DFT results

U3Si2C2 (space group I4/mmm), (110) slab, terminated by U3Si2C2 over U3Si2C2 / r²SCAN / surface energy σ: 1.35 J/m2
HgCd4O5 (space group I4/m), (100) surface, ending in half a plane of HgO over CdO / r²SCAN / surface energy σ: 0.89 J/m2
TaNbB (space group Cmcm), (110) surface, ending in Nb over Ta / r²SCAN / surface energy σ: 3.79 J/m2
Nb3Te (space group Pm-3n), (111) surface, ending in half a plane of Te over 3 Nb / r²SCAN / surface energy σ: 1.87 J/m2
Ca4P2O (space group I4/mmm), (001) surface, ending in Ca over P / r²SCAN / surface energy σ: 0.71 J/m2
Ag2RuF8 (space group C2/m), (001) surface, ending in AgF2 over 2 F / r²SCAN / surface energy σ: 0.20 J/m2
ReCsO4 (space group Pnma), (101) slab, terminated by O over O, Re, O, ReO2, 2 O and Cs / r²SCAN / surface energy σ: 0.22 J/m2
Nb2MgBa3O9 (space group P-3m1), (01-12) slab, terminated by half a plane of O over BaNbO / r²SCAN / surface energy σ: 0.94 J/m2
Sc4GeTe4 (space group C2/m), (101) slab, terminated by Sc4GeTe4 over Sc4GeTe4 / r2SCAN+rVV10 / surface energy σ: 0.62 J/m2
Bi2GdO4Cl (space group P4/mmm), (114) slab, terminated by BiO2 over GdCl / r²SCAN / surface energy σ: 0.79 J/m2
Bi2Sr2Ba2O (space group I4/mmm), (210) slab, terminated by Bi2Sr2Ba2O over Bi2Sr2Ba2O / r2SCAN+rVV10 / surface energy σ: 0.89 J/m2
Zr3O (space group R-3c), (0001) slab, terminated by half a plane of O over 3 Zr / r²SCAN / surface energy σ: 1.92 J/m2